compound  case  functional  density of states within about 0.4 eV of the Fermi level [states/eV per atom]
InTi2N MAX phase  neutral In-on-Ti antisite (In_{Ti}), 32-atom cell  LDA  0.491